Computed values

| Compound | Space group | Case | experiment | Functional | Calculated energy band gap [eV] |
|---|---|---|---|---|---|
| Rb$_{2}$TeCl$_{4}$I$_{2}$ | I4/m, no. 87 | - | - | DFT-HSE06 | 2.73 |
| IrO2 | P42/mnm | - | band gap = 0 eV (rutile, metallic, no gap) | DFT-HSE06 | 0.00 |
| SrPb$_{2}$Hf$_{3}$O$_{9}$ | Cmmm, no. 65 | - | - | SOGGA11-X | 6.30 |
| alpha-O | - | (100) biaxial strain, ε = -3% | - | r2SCAN0 | 5.55 |